Computed values

PBEsol run on Cu4Ag2Al9 (C2) finished: density of states within about 0.4 eV of the Fermi level = 0.318 states/eV per atom
HSE06 run on SrSiVSbO8 (#143) finished: theoretical smallest direct gap = 4.619 eV